Formula	Space group	Case	Theory	Remark	Conduction band minimum below the vacuum level [eV]
MgS	P63mc	(10-10) surface, 3.5 Å film	r2SCAN+D3(BJ)	-	3.31
SnI2O6F2	-	Cl substituting for O (Cl(O)) (site 1 of 3) in a sheet, 1 in 18	r2SCAN	doubtful	5.38
CsLi2Sb	Pmmn	(100) surface, 4.8 Å film	HISS+SOC	-	1.54
In4AlP2Sb3	C2	(100) surface, 4.9 Å film	PBEsol	-	4.44
TlO4Br(001) surface	Pnma	7.6 Å film	LDA	-	5.10
MgHg2ZnTe4	R3m	(11-20) surface, 6.8 Å film	HLE16	-	4.73
cesium platinum hydride Cs2PtH4	P4_2/mnm	(100) facet, 15.2 Å film	vdW-DF3-opt1	-	1.58
calcium vanadium oxide CaV2O6	C2/c	(010) facet, 9.8 Å film	PBEsol	-	4.72
ordered GaP0.8As0.2(100) surface	I-4m2	7.8 Å film	vdW-DF3-opt2	-	4.30
yttrium telluride Y2Te3	Fddd	(001) facet, 12.9 Å film	PBEsol	-	4.04
Cd3STe2(11-20) surface	P3m1	11.1 Å film	PBEsol+D3(BJ)	-	4.24
LiZnPO4	I-4	(100) surface, 7.1 Å film	PBEsol	-	3.75
lutetium scandium oxide LuScO3	P6_3/mmc	(11-20) facet, 5.3 Å film	HSE06	-	1.58
BaSeS	Cmcm	sheet, 2 layers	optB86b-vdW	-	3.51
Cu2HgGeSSe3(010) surface	Cm	12.1 Å film	r2SCAN	-	4.93
InGa2AlSe6	C2/c	(110) surface, 8.4 Å film	LDA	-	4.77
ordered Cd0.6Zn0.4S(100) surface	C2	13.4 Å film	r2SCAN+D4	-	4.76
BiNO4	Aem2	sheet, 1 layer	SG4	-	5.18
CdHg2SeTe2(100) surface	Imm2	9.0 Å film	HISS+SOC	-	4.24
ordered Rb2S0.5Se0.5(101) surface	P4/mmm	9.0 Å film	r2SCAN+D3(BJ)	-	0.85
wurtzite InBi(11-20) surface	-	4.7 Å film	WC	-	3.25
1T-Li2NiO2(0001) surface	-	14.8 Å film	LAK	-	1.18
ZnSnBi2	I-42d	(110) surface, 4.6 Å film	HSE06	-	4.00
ZrPtSSe3	Pm	isolated sheet, 1 layer	rVV10	doubtful	4.95